First-principles data

1. substrate-free (11-20) slab of 9 cation planes cut from hexagonal La2O3 (space group P-3m1), indexed with a = 3.9 Å, b = 3.9 Å, c = 6.1 Å, no adsorbates: r²SCAN+rVV10 (remark: not checked against measurements) mean Bader charge of the cations in cation layer 1, counted inward from the surface and averaged over the two faces 2.03 e, mean Bader charge of the cations in cation layer 2, counted inward from the surface and averaged over the two faces 2.08 e, mean Bader charge of the cations in cation layer 3, counted inward from the surface and averaged over the two faces 2.08 e, mean Bader charge of the cations in cation layer 4, counted inward from the surface and averaged over the two faces 2.08 e, mean Bader charge of the cations in cation layer 5, counted inward from the surface and averaged over the two faces 2.08 e